Computed values

crystal  symmetry  system  theory  result
C6H6O4  P21, No. 4  external pressure of 2 GPa  r²SCAN+D3(BJ)-ATM  directionally averaged hole effective mass (harmonic mean) 2.812 mₑ
C7H5Br2NO2  P-1, No. 2  ε_[001] = +3%, uniaxial  r²SCAN+SOC  calculated Eg 2.88 eV